Crystal	Space group	System	Functional	Result
tetragonal AuSrBa$_{2}$	P4/mmm	-	GGA-PBEsol	elastic stiffness c13 10.86 GPa; elastic stiffness c33 26.08 GPa; elastic stiffness c44 9.46 GPa; Drude ħω_p (rms average over x, y and z) 2.827 eV; in-plane Drude plasma frequency 2.912 eV; ħω_p,c 2.648 eV
orthorhombic Zn$_{3}$BeSeTe$_{2}$S	Pmm2	-	vdW-DF3-opt2	hole effective mass (harmonic mean over directions) 0.246 m_e; E$_{mix}$ (ref. BeZn$_{3}$SeTe$_{3}$ and BeZn$_{3}$SeS$_{3}$, both Pmm2) 34.96 meV per atom
cubic Bi$_{3}$Sn$_{4}$In$_{4}$Sb	P-43m	-	r²SCAN	atomic volume 33.4 A^3/atom
monoclinic Ge$_{5}$C	P2$_{1}$	+4.5% uniaxial strain along [010]	AM05	theoretical electronic band gap 0.00 eV